With r2SCAN meta-GGA, we obtain for silver on the zirconium site (AgZr) in monoclinic zirconium dioxide (P21/c) (net spin moment: 0 μB for charge -1, 1 μB for charge -2) (remark: the host also self-traps holes; such barriers missed their lab check, and real ones can be far lower) a height of the crossing point above the initial-state minimum in the configuration coordinate diagram, hole capture at q = -2 of 0.12 eV and a hole capture barrier from Marcus theory (initial charge state -2) of 0.07 eV.
With HSE06 hybrid DFT, we obtain for B on Si's site next to interstitial Cu in α-quartz SiO2 (P3221) (net spin 1 μB at charge -1 and 0 μB at charge -2, in a metastable form at charge -1) (remark: it has rearranged away from the named sites; one charge is never the lowest (negative U); such values missed their lab check) a spectral width of the emission at T = 0 K (e⁻ capture, initial q = -1) of 0.54 eV and a luminescence band width at 0 K for capture of a hole by the defect with charge -2 of 0.53 eV.
With LC-ωPBE-D3(BJ)/SMD//B3LYP-D4, we obtain for Si-C bond cleavage of the Si(OH)3-C2H5 cluster by the HF2⁻ anion in aqueous solution (pristine or plasma-exposed low-k film model) (1 M etchant, 3 more waters treated explicitly, associative channel) (remark: this method missed its lab check) a ΔG‡ at 25 °C (maximum rise in G from the reactants or any prior minimum) of 165.0 kJ mol⁻¹ and a log10 of the Eyring rate constant per bond (s⁻¹) at 25 °C and 1 M etchant of -16.1.
With HSE06 hybrid DFT, we obtain for interstitial H near the interface of HfO2 on Ge(001) (1.4 Å into the amorphous HfO2 from interface 2, the lower (001) face of Ge against HfO2, bonded to 1 O at charge +1, bonded to 2 Hf at charge -1) (remark: one site in one model; shallow levels aren't counted) a charge state stable for all Fermi levels in the Ge band gap of 1 e.
Calculations on the gas-phase dissociative electron attachment e⁻ + PMe2(NEt2) → PMe2 + NEt2⁻ with CCSD(T)//ωB97X-D3(BJ) (remark: not checked against measurements) yield a 0 K thermochemical limit for the reaction of 2.24 eV.
Calculations on the reaction Hf(Cp)* + H* → Hf* + CpH* on Hf/N-terminated HfN(100) with harmonic transition-state theory on RPBE//rev-vdW-DF2 (remark: a lower minimum lies just before the saddle; only an estimate, as no saddle converged) yield a log10(kf/s⁻¹) at 200 °C, per site at unit coverages of -18.2, a log10(kf/s⁻¹) at 300 °C, per site at unit coverages of -12.8 and a log10(kf/s⁻¹) at 400 °C, per site at unit coverages of -9.0.
With r2SCAN meta-GGA, we obtain for a Ga atom (bonded to 5 O; to 4 O without the defect; 3.47 Å from the defect) at interstitial H (charge -1; as a hydroxyl; nearest metals Zn at 2.4 Å, Ga at 2.4 Å, Ga at 2.4 Å, Zn at 2.5 Å and Ga at 2.6 Å) in amorphous Ga-Zn oxide (Ga:Zn = 2:1) (remark: not checked against measurements; a learned potential made the glass; metals trap two of the electrons; includes a lasting rearrangement of the glass; without the cell's charged background, about 0.2 eV higher per unit of positive charge; with the core hole its sign may differ) an initial-state Ga 1s core-level binding energy shift relative to the Ga average in the defect-free film of -0.26 eV and a Ga 1s binding energy shift in the initial-state approximation, relative to the same atom without the defect of -0.39 eV.
Calculations on an F atom (bonded to Si, and to Ti of the surface) of intact adsorbed SiF2 on bare C54-phase TiSi2(001) (areal coverage of 0.64 per square nanometer) with r2SCAN on r2SCAN+rVV10 geometries (remark: the thin slab distorts; the surface is metastable, as it has a lower form; a bond of the surface opens) yield a ground-state QTAIM charge of F of -0.86 e, a Bader charge of F with the core hole (hole charge included) of -0.11 e and an increase in the adsorbate's Bader electron population with the core hole (an overestimate of the charge transfer) of 0.85.
With rev-vdW-DF2//r2SCAN+rVV10, we obtain for the reaction P2(g) → P2* (adsorption of a growth species) on clean InAs(111)B-2×2 (1.92 nm² cell) (remark: not checked against measurements; a bond of the slab itself opens) an adsorption energy (negative values indicate binding) of -0.58 eV.
Calculations on an O atom (bonded to 4 In; 3.60 Å from the defect) at an O vacancy (charge 0; the missing O was bonded to 4 In; nearest metals In at 1.5 Å, In at 1.9 Å, In at 2.4 Å, In at 2.6 Å and In at 3.7 Å) in amorphous In-Ga-Zn oxide (In:Ga:Zn = 10:1:1) with HSE06 on r2SCAN geometries (remark: such values missed their lab check; a learned potential made the glass; includes a lasting rearrangement of the glass) yield a ¹⁷O quadrupole coupling constant (C_Q) of 2.23 MHz.
With r2SCAN meta-GGA, we obtain for a free-standing (110) nanofilm (thickness 0.88 nm) of Os2Al3 (I4/mmm) (4-layer slab at 300 K, current in the [1-1-1] direction) (remark: not checked against measurements) a ballistic electrical conductance per unit width with a rigid -0.2 eV shift of the Fermi level of 5.85 G₀/nm, a ballistic electrical conductance per unit width with a rigid -0.1 eV shift of the Fermi level of 6.41 G₀/nm, a ballistic electrical conductance per unit width with a rigid +0.1 eV shift of the Fermi level of 4.93 G₀/nm and a ballistic electrical conductance per unit width with a rigid +0.2 eV shift of the Fermi level of 4.16 G₀/nm.
Calculations on an O atom (bonded to 2 In and 1 Ga; 2.96 Å from the defect) at an O vacancy (charge 0; the missing O was bonded to 2 In and 1 Zn; nearest metals In at 2.0 Å, Zn at 2.3 Å, In at 2.6 Å, Zn at 2.6 Å and In at 3.0 Å) in amorphous In-Ga-Zn-O (In:Ga:Zn = 2:1:3) with HSE06 on r2SCAN geometries (remark: such values missed their lab check; a learned potential made the glass; it may ionize in a larger cell; the sign means little, as η is near 1) yield a ¹⁷O quadrupole coupling constant (C_Q) of 5.27 MHz.
Calculations on an ordered monolayer of the phosphonic acid C11H25O4P (R-PO(OH)2 → RPO3H* + H*, R = 11-hydroxyundecyl, H* on a surface anion) on unfunctionalized AlN(10-10) (surface density 4.32 molecules per nm², 2 in each cell) with optB88-vdW on rev-vdW-DF2 geometries (remark: not checked against measurements; protons moved, so the layer isn't quite the equation's product; the molecules pull a cation off the surface, and may etch it) yield a reaction energy per molecule relative to the uncoated surface and gas-phase molecules (negative = favorable) of -7.10 eV.
Calculations on a free-standing HfO2 slab (parent phase: monoclinic P21/c, orientation: (-111), cation layers: 6) (2×1 cell, bare, 2 Y on Hf sites and 1 O vacancy per 87 Å² cell, dopants in the middle layers) with LDA on r2SCAN+rVV10 geometries (remark: not checked against measurements) yield an energy to dissolve bixbyite Y2O3 in the host and precipitate monoclinic HfO2 of 0.744 eV per Y and a magnitude of the doping-induced change in the vacuum-level step of 0.19 eV.
With ωB97X-D3(BJ), we obtain for a reaction intermediate of Ru(CH3)2Cl2 + Al(CH3)3 → Ru(CH3)3Cl + Al(CH3)2Cl (ligand exchange, gas phase) (triplet state, old and new bonds both present) a scissile Ru–Cl bond distance of 2.65 angstrom, a Mayer bond order of the Ru–Cl bond broken in the reaction of 0.39, a scissile Al–C bond distance of 2.17 angstrom, a Mayer bond order of the Al–C bond broken in the reaction of 0.48, a Ru-C bond distance (bond that forms during the reaction) of 2.22 angstrom and a ruthenium-carbon bond order from Mayer analysis for the bond that the reaction forms of 0.63.
With r2SCAN with HSE06 band edges + a polaron self-interaction correction, we obtain for gadolinium on the titanium site (GdTi) in tetragonal BTO (remark: the perfect host is probably unstable at 0 K; a charge may not be stable; such peaks were too low in GaN; this method missed its lab check on levels) a peak emission energy Eem for electron capture at charge 0 (if radiative) of 2.04 eV.